Simulation summary

[r²SCAN on r²SCAN+rVV10 geometries] Pd(111) (clean surface), surface Pd atom (bonded to 9 Pd, and to O of the adsorbate; level with the adsorbate-free surface's top heavy atom; one of 3 alike) beside the adsorbed product of the step H2O → OH* + H* (H2O dissociates at a bond to H), coverage = 0.95/nm2 (remark: the product may have lower forms): Bader effective charge of palladium in the ground state = 0.14 e, Bader charge of Pd with the core hole (hole charge included) = 0.29 e
[TASK] interstitial O near the interface of amorphous Al2O3 on amorphous SiO2, 5.6 Å into the amorphous SiO2 from interface 1, bonded to 1 O + 1 Si at charge +1, bonded to 2 Si at charge -2 (remark: one site in one model; not converged with the cell's size; the same calculation in HSE06 missed its lab check): disproportionation energy U_eff for 2 D^q → D^(q+1) + D^(q−1), q = 0 = 3.61 eV, disproportionation energy U_eff for 2 D^q → D^(q+1) + D^(q−1), q = -1 = -0.92 eV
[rev-vdW-DF2] H transfer to the surface (AlH(CH3)2* → Al(CH3)2* + H*) on the Al-terminated Al3Ti(110) slab with a preadsorbed Cl layer of 10.0 atoms nm⁻², lateral cell area: 1.4 nm² (remark: this method puts whole depositions too far uphill; the surface itself rearranges; an adsorbed state may be short-lived; the layer rearranges into a lower form than its reference; the layer has a lower arrangement that the search missed; may include a further rebuilding of the surface): ΔE_rxn (species adsorbed separately) = -0.52 eV
[DFT-r2SCAN] a-InZnO (In:Zn = 1:5), O atom (bonded to 1 In and 3 Zn; 3.16 Å from the defect) at interstitial H (charge -1; as a hydroxyl; nearest metals Zn at 2.4 Å, Zn at 2.5 Å, Zn at 2.7 Å, Zn at 2.8 Å and Zn at 2.8 Å) (remark: not checked against measurements; a learned potential made the glass; it may ionize in a larger cell; metals trap two of the electrons, and in HSE06 such forms are almost never as stable as charge +1; without the cell's charged background, about 0.2 eV higher per unit of positive charge; with the core hole its sign may differ): initial-state ΔBE(O 1s) vs. the O mean in the defect-free film = 0.04 eV, initial-state O 1s core-level shift (CLS) from the same atom's binding energy in the pristine structure = 0.02 eV
[PBEsol on HSE06 geometries] sinoite (disilicon dinitride oxide), substitutional Ni impurity at the Si site, charge +1, spin 5/2, about C1 symmetry, nucleus: N with 2 Si at 1.75 Å and 1 Ni at 1.85 Å, 1.85 Å from the atom with the most spin: ¹⁴N isotropic hyperfine coupling constant = 8.12 MHz, nitrogen-14 anisotropic hyperfine parameter (A∥ − a)/2 = 3.33 MHz, ¹⁴N quadrupole coupling constant e²qQ/h = 1.25 MHz, N↑ − N↓ in the atom's Voronoi cell = 0.632 electrons
[CCSD(T)//ωB97X-D3(BJ)] gas-phase dissociative electron attachment e⁻ + AlMe2(NEt2) → AlMe(NEt2)⁻ + CH3 (remark: not checked against measurements): 0 K thermochemical threshold energy = 2.47 eV
[rev-vdW-DF2] Cu(111) (clean), band of the symmetric Mo-Cl stretch of Cl bonded to Cu and Mo (one mode per cell) at the reacting site after the step MoOCl4 → MoOCl3* + Cl*, A_cell = 0.9 nm² (remark: not checked against measurements; the product may have lower forms): infrared intensity I⊥ (per cell, field perpendicular to the surface plane) = 2.3 km/mol
[rev-vdW-DF2] reaction SiCH2CHCH2* → CH2CHCH2* + Si* on Ni/Si-terminated NiSi(010) (axes b < a < c) (remark: this method missed its lab check; the barrier may be too low, as DFT didn't follow the whole path): forward activation barrier from the adsorbed reactant = 0.62 eV
[harmonic transition-state theory on optB88-vdW//rev-vdW-DF2] COOH* → CO* + OH* on the Al/Cu-terminated η2-CuAl(001) surface, indexed with b < c < a (remark: the same calculation in rev-vdW-DF2 missed its lab check on barriers): log10 of the rate constant of the forward reaction in s⁻¹ at 200 °C = 7.8, log10 of the rate constant of the forward reaction in s⁻¹ at 300 °C = 8.7, log10 of the rate constant of the forward reaction in s⁻¹ at 400 °C = 9.5, 300 °C reverse rate constant per site at unit coverages, log10(k/s⁻¹) = 4.3
[DFT-HSE06] hafnium zirconate (Pc, monoclinic), O-site vacancy paired with a substitutional La impurity at the Zr site, polar orthorhombic phase, Hf and Zr in alternate (001) planes, charge 0, spin 1/2, on the O site with 1 Hf and 2 Zr at a mean 2.11 Å, about C1 symmetry, nucleus: La with 7 O at 2.30 to 2.81 Å, part of the defect, 3.71 Å from the atom with the most spin (remark: the isotropic part lacks core polarization): principal ¹³⁹La hyperfine coupling of smallest magnitude = 333 MHz, lanthanum-139 principal hyperfine constant A2 (second largest in magnitude) = 336 MHz, principal ¹³⁹La hyperfine coupling of largest magnitude = 463 MHz
[r²SCAN+rVV10] bare GaSb(110) surface, reaction H2O(g) → OH* + H* (dissociative adsorption; OH goes to the Ga atom and H to the Sb atom) at two bonded surface atoms (bare Ga and bare Sb), lateral cell area of 1.58 nm² (remark: this method missed its lab check on barriers): energy barrier measured from the adsorbed state = 1.53 eV, TS energy vs. separated reactants = 0.70 eV, reverse activation energy = 0.73 eV
[binary-encounter-Bethe (BEB) theory on G0W0 levels//ωB97X-D3(BJ)] gaseous PdOBr, name: bromooxopalladium (remark: not checked against measurements): maximum total electron-impact ionization cross section = 11.2 Å², electron kinetic energy at the ionisation cross-section peak (E_peak) = 76 eV
[ωB97M-V/SMD//B3LYP-D4] third transition state in the aqueous cleavage of the Si-O bond of Si(C6H5)(OH)2-OSiH3 (a cluster model of a low-k film or a silane's monolayer) by water (helped by H3PO4), 3 further explicit waters, etchant at 1 mol/L, associative path; at this point: Si-O breaks and H transfer: Wiberg bond index (WBI) for the Si-O bond to the departing group = 0.38, IAO atomic charge at the Si centre = 1.76 e, IAO partial charge of the leaving oxygen atom = -0.92 e
[r²SCAN+rVV10] (101)-oriented alpha-cristobalite SiO2 with 4.9 Q3 Si-OH surface sites per nm², band of the symmetric In-C stretch of CH3 bonded to In (one mode per cell) at the reacting site after the step O-SiMe3* + InMe3 → O-InMe2* + SiMe4 (earlier: SiMe3(NMe2) binds at O-H and loses NMe2 as HNMe2), A_cell = 1.6 nm² (remark: such values missed their lab check in r2SCAN+rVV10; the product may have lower forms; less sure, as it couples to atoms that were held): harmonic frequency = 485 cm-1, harmonic vibrational frequency upon H-to-D isotopic substitution = 441 cm-1
[DFT-r2SCAN] diamond cubic Si (Fd-3m), Bi on Si's site next to Se on Si's site, in its lowest form at each charge: Ω_rel for q = +1 with EF at the valence-band maximum = 19.1 Å^3, relaxation volume ΔV_rel of the +1 charge state, Fermi energy at the conduction band edge = 16.3 Å^3, ∂E^f/∂ε_biax, (001) plane, tensile ε > 0, q = +1, EF = VBM = -146 meV/%, dE_f/dε for uniaxial stress ∥ [110] (ε > 0 in tension, q = +1, EF = E_VBM, min. over orientations) = -103 meV/%, max ∂E_form/∂ε for [110] uniaxial stress, tension positive, maximum taken over orientations, charge state q = +1, εF = VBM = -34 meV/%
[RPBE on rescaled rev-vdW-DF2 geometries] Rh in place of one Si atom in the top plane of the Si-terminated NbSi2(10-12) surface, Rh relaxes off the site (remark: the same calculation in rev-vdW-DF2 missed its lab check on pure metals; metastable, as the impurity lies lower away from the site): E_sub (Rh replacing Si, solid Rh and Si as references) = 0.87 eV, energy of segregation from the corresponding site 4.1 Å deep to this site (negative if favorable) = -0.44 eV
[rev-vdW-DF2] reaction Ru(PhEt)(chd)* → Ru(cyclo[C(CH2CH2)CHCHCHCHCH])(chd)* + H* on Ru(10-15) precovered with 11.8 H per nm², 1.69 nm² cell, PhEt: ethylbenzene, chd: 1,3-cyclohexadiene (remark: this method missed its lab check on clean surfaces' barriers): ΔETS relative to the clean surface (gas-phase reference for both) = 2.06 eV
[RPBE//rev-vdW-DF2] reaction Rh(MeCp)(chd)* → Rh(cyclo[CH2CHCHCHCHCH])(MeCp)* + H* on Rh(211) precovered with 7.3 CO per nm², 1.78 nm² cell, chd: 1,3-cyclohexadiene (remark: the barrier may be too low, as DFT didn't follow the whole path): apparent activation barrier, referenced to the gas-phase reactant = 1.95 eV
[ωB97M-V//ωB97X-D3(BJ)] the gas-phase dissociation RhCp(CO)(thf)⁺ → Rh(CO)(thf) + Cp⁺, thf: tetrahydrofuran (remark: not checked against measurements): energy of dissociation at 0 K = 5.23 eV
[rev-vdW-DF2] hydroxylated α-Al2O3(0001), with 15.3 bridging OH per nm², band of the Mo-F stretch of F bonded to Mo (the lower in wavenumber of 2 such; one mode per cell) at the reacting site after the step O-H* + MoF6 → O-MoF5* + HF, 1.4 nm² cell (remark: the product may have lower forms): mean bond distance of the stretching bonds = 1.906 Å
[r²SCAN on HSE06 geometries] carbon (Fd-3m, cubic), O at a substitutional site paired with Al at a substitutional site, charge 0, spin 1/2, about Cs symmetry, nucleus: C with 4 C at 1.50 to 1.55 Å, 1.5 Å from the atom with the most spin (remark: in a test radical the isotropic part was over 25% off the all-electron value): ¹³C isotropic hyperfine parameter a_iso = -24.4 MHz, anisotropic ¹³C HFC A_aniso (A∥ = A_iso + 2A_aniso) = -0.70 MHz
[DFT-HSE06] 4H-carborundum (P63mc, hexagonal), substitutional vanadium impurity at the Si site paired with a substitutional F impurity at the C site, ground-state configuration in each charge state (remark: not checked against measurements): Ω_rel for q = -1 with EF at the valence-band maximum = 9.8 Å^3, relaxation volume ΔV_rel of the -1 charge state, Fermi energy at the conduction band edge = 9.5 Å^3, ∂E^f/∂ε_biax, (001) plane, tensile ε > 0, q = -1, EF = VBM = 7 meV/%, dE_f/dε for uniaxial stress ∥ [100] (ε > 0 in tension, q = -1, EF = E_VBM, min. over orientations) = -32 meV/%, max ∂E_form/∂ε for [100] uniaxial stress, tension positive, maximum taken over orientations, charge state q = -1, εF = VBM = 21 meV/%
[r²SCAN with half a core hole] a-InGaO (In:Ga = 2:1), O atom (neighbours Ga at 1.88 Å (which has 5 O), Ga at 1.91 Å (5 O), In at 2.20 Å (6 O), In at 2.46 Å (6 O)), melt-quench model no. 7, without defects, 1 eV smearing, energy calibration from the experimental ZnO peak position (remark: such values missed their lab check; a learned potential made the glass): oxygen K-edge XAS onset (0.25 Mb cross-section threshold) = 532.43 eV, center of gravity of the O K-edge absorption from 528 to 548 eV = 539.25 eV, E_peak (O K-edge XAS, peak 1 of 3) = 534.4 eV, O K-edge absorption peak energy (2nd of 3 peaks) = 539.1 eV, O K-edge XAS peak energy E_peak (3rd of 3) = 542.1 eV
[r²SCAN ΔSCF] a-InGaO (In:Ga = 1:2), In atom (neighbours O at 2.07, 2.13, 2.13, 2.14 and 2.27 Å; nearest metal Ga at 3.04 Å), pristine, quenched model 7 (remark: not checked against measurements; a learned potential made the glass): In 3d binding energy relative to the average for indium in the defect-free film = -0.12 eV